Calculated properties

r2SCAN+rVV10 predicts that RbHTe in Amm2, orthorhombic has a n(Te 5p) per atom summed over filled states of 4.8 and a DOS-weighted average of E − E_VBM over occupied Te 5p states of -1.50 eV.